formula, symmetry, system, expt., functional, remark, ΔEf [eV]
B20 CoSi, P213, "neutral Si-on-Co antisite, 32-atom cell, Si-rich", -, PBEsol, -, 2.12
InAlNSb, R3m, "neutral F interstitial, relative to the pure elements, supercell of 28 atoms", -, LDA, -, -3.66
Ti3AlN4, P3m1, "neutral Al vacancy, 32-atom cell, from the pure elements", -, PET-MAD-S 1.6 (machine-learned potential), -, 3.07
gallium antimonide (GaSb), P3m1, "neutral Sb interstitial, 36-atom host supercell, Ga-rich regime", -, PET-OMat-S (machine-learned potential), -, 2.55
TaMo2ReS8, Pmm2, "neutral Mo interstitial, relative to the pure elements, supercell of 24 atoms", -, PBE+D3(BJ), -, 2.15
fluorite calcium fluoride, -, "neutral F vacancy, 24-atom host supercell, Ca-rich regime", -, r2SCAN+D3(BJ)-ATM, -, 0.68
Hf5CN4, R-3m, "neutral Hf vacancy (site 1 of 3), 30-atom cell, from the pure elements", -, SevenNet-0 (machine-learned potential), -, 2.33
Ta2NbN3, Pmm2, "neutral N vacancy (site 2 of 4), relative to the pure elements, supercell of 24 atoms", -, MACE-MPA-0 (machine-learned potential), -, 2.16
Sc3InAl2Sb6, P4mm, "neutral Al-on-In antisite, 48-atom cell, from the pure elements", -, PBE, -, -0.16
InAl3N4, Pm, "neutral N vacancy (site 3 of 4), relative to the pure elements, supercell of 32 atoms", -, PBE, -, 4.06
GeSi3O8, Cmmm, "neutral Si vacancy (site 1 of 2), relative to the pure elements, supercell of 24 atoms", -, PBE, -, 13.36
Lu3ScS4, Pm-3m, "neutral Sc vacancy, relative to the pure elements, supercell of 32 atoms", -, PBE, doubtful, 0.24
Mg3CTe, Pm-3m, "neutral Te vacancy, relative to the pure elements, supercell of 40 atoms", -, PBE, doubtful: it includes the strain energy of another functional's geometry, 2.87
In4GaAlN6, P3m1, "neutral In vacancy (site 3 of 4), relative to the pure elements, supercell of 36 atoms", -, SevenNet-0 (machine-learned potential), -, 5.86
tetragonal SiS2, I-42d, "neutral S vacancy, 24-atom cell, Si-rich", -, PBEsol, -, 1.26
HfSSe, P3m1, "neutral H interstitial, relative to the pure elements, supercell of 27 atoms", -, PET-OMat-S (machine-learned potential), doubtful: it includes the strain energy of another functional's geometry, 0.80
WMoSSe3, Pmn2_1, "neutral Se vacancy (site 3 of 3), relative to the pure elements, supercell of 24 atoms", -, LDA, doubtful: it includes the strain energy of another functional's geometry, 3.47
Mg4SnSiO8, F-43m, "neutral O interstitial, relative to the pure elements, supercell of 28 atoms", -, AM05, doubtful: it includes the strain energy of another functional's geometry, 1.42
InGa2Al3N6, Cm, "neutral N vacancy (next to 3 Al and 1 Ga), relative to the pure elements, supercell of 36 atoms", -, PET-OMat-S (machine-learned potential), -, 4.12
Al3In, I4/mmm, "neutral In vacancy, 36-atom host supercell, In-rich regime", -, SevenNet-0 (machine-learned potential), -, -0.20
GeSb2Se4, R3m, "neutral Se vacancy (site 2 of 4), relative to the pure elements, supercell of 28 atoms", -, vdW-DF-cx, doubtful: it includes the strain energy of another functional's geometry, 1.75
tungsten diarsenide (WAs2), C2/m, "neutral As vacancy (8-fold site), 36-atom host supercell, As-rich regime", -, AM05, doubtful: it includes the strain energy of another functional's geometry, 2.65
hcp aluminum, P6_3/mmc, "neutral vacancy, relative to the pure elements, supercell of 36 atoms", Al (Fm-3m): vacancy formation energy 0.7 eV (approximate value), PBEsol, -, 0.61
RuSeTe, Pmn21, "neutral Se interstitial, 24-atom cell, from the pure elements", -, SevenNet-l3i5 (machine-learned potential), -, 1.72